Formula & Space group & Functional & Result \\
\hline
monoclinic Ti3Co6NiPt2 & C2/m & AM05 & net magnetic moment μ 0.45 Bohr magnetons per atom \\
trigonal Cd3MgSe2Te2 & P3m1 & DFT-HSE06 & calculated bandgap energy 1.36 eV \\